DFT-PBEsol run on InAsSnS (R3m), on the lattice of InSbSnS finished: calculated band-gap energy = 0.00 eV
WC run on BiIn2LaTe4 (#10), (001) plane strained biaxially by +1.2% finished: calculated band-gap energy = 0.00 eV
DFT (r2SCAN) run on RuTaAs (#216) finished: calculated band-gap energy = 0.88 eV
sX-LDA run on RhNiF6 (#148), (0001) plane strained biaxially by +1.2% finished: calculated band-gap energy = 2.76 eV